formula & system & theory & remark & electronic energy change of the reaction, ΔE [eV] & Gibbs reaction energy at 200 °C, all gases at 1 bar each [eV] & Gibbs reaction energy at 300 °C, all gases at 1 bar each [eV] & Gibbs reaction energy at 400 °C, all gases at 1 bar each [eV] \\
\hline
reaction Ta(CH3O)5(g) + 2 SiH2I2(g) → TaSi2(s) + 5 CO(g) + 15/2 H2(g) + 4 HI(g) & - & optB88-vdW//rev-vdW-DF2 & this method missed its lab check, putting depositions too far uphill & 13.02 & 2.79 & 1.08 & -0.64 \\
reaction Ru(dmpd)2(g) + 7 HCHO(g) → Ru(s) + 7 C2H2(g) + 7 CO(g) + 11 H2(g) & dmpd: 2,4-dimethylpentadienyl & rev-vdW-DF2 & this method missed its lab check, putting depositions too far uphill & 20.39 & 6.20 & 3.79 & 1.36 \\
reaction Rh(EtCp)(CO)2(g) + 37/2 O3(g) → Rh(s) + 7 CO2(g) + 2 CO(g) + 37/2 O2(g) + 9/2 H2O(g) & - & r²SCAN+rVV10//rev-vdW-DF2 & this method missed its lab check, putting depositions too far uphill & -69.62 & -77.98 & -79.77 & -81.51 \\
reaction CoCp2(g) + AlI3(g) + 5 H2(g) → CoAl(s) + 2 CH3CHCH2(g) + 2 C2H4(g) + 3/2 I2(g) & - & rev-vdW-DF2 & this method missed its lab check, putting depositions too far uphill & -0.49 & 0.69 & 0.77 & 0.87 \\
2 PtF$_{6}$ (g) + 4 SiH$_{3}$Cl (g) → Pt$_{2}$Si (s) + 3 SiF$_{4}$ (g) + 4 H$_{2}$ (g) + 4 HCl (g) & - & rev-vdW-DF2 & this method missed its lab check, putting depositions too far uphill & -31.82 & -34.36 & -34.86 & -35.37 \\
reaction 1/2 [NiCl2]2(g) + 6 SiH3Cl(g) → NiSi2(s) + 4 SiCl2(g) + 9 H2(g) & - & RPBE//rev-vdW-DF2 & this method missed its lab check, putting depositions too far uphill & 2.18 & -1.82 & -2.55 & -3.29 \\
reaction MoCl$_{5}$(g) + 13/2 SiH$_{2}$Cl$_{2}$(g) → MoSi$_{2}$(s) + 9/2 SiCl$_{4}$(g) + 13/2 H$_{2}$(g), per MoCl$_{5}$ consumed & - & optB88-vdW//rev-vdW-DF2 & this method missed its lab check, putting depositions too far uphill & -4.32 & -5.49 & -5.68 & -5.88 \\
the reaction 3 Mo(CO)6(g) + 1/2 Si2H6(g) → Mo3Si(s) + 18 CO(g) + 3/2 H2(g) & - & r²SCAN+rVV10//rev-vdW-DF2 & this method missed its lab check, putting depositions too far uphill & 14.17 & 2.42 & 0.19 & -2.01 \\
molybdenum film growth reaction MoCl$_{4}$(g) + 2 CH$_{3}$CH$_{2}$OH(g) → Mo(s) + 2 CH$_{3}$CHO(g) + 4 HCl(g) & - & r²SCAN+rVV10//rev-vdW-DF2 & this method missed its lab check, putting depositions too far uphill & 2.89 & 0.50 & 0.11 & -0.29 \\
the reaction 2 Ni(CH2CHCH2)Cp(g) + 1/2 Si2Cl6(g) + 11/10 H2(g) → Ni2Si(s) + 16/5 CpH(g) + 3 HCl(g) & - & RPBE//rev-vdW-DF2 & this method missed its lab check, putting depositions too far uphill & -0.01 & -1.92 & -2.29 & -2.64 \\
reaction 2 Rh(acac)(CO)2(g) + 5 Al(CH3)3(g) → Rh2Al5(s) + 2 CH3CCC(CH3)O(g) + 13/2 C2H2(g) + 6 CO(g) + 17 H2(g) & acac: acetylacetonate & RPBE//rev-vdW-DF2 & this method missed its lab check, putting depositions too far uphill & 25.14 & 7.07 & 4.06 & 1.02 \\
reaction 11/2 [Al(N(CH3)2)3]2(g) + RuF5(g) → RuAl6(s) + 5 Al(N(CH3)2)2F(g) + 23/2 HN(CH3)2(g) + 23/2 CH3NCH2(g) & - & r²SCAN+rVV10//rev-vdW-DF2 & this method missed its lab check, putting depositions too far uphill & 18.92 & -0.58 & -4.34 & -8.06 \\